Formula & Space group & Functional & E_form [eV atom⁻¹] \\
\hline
AlGaO3 & R32 & r2SCAN & -2.7 \\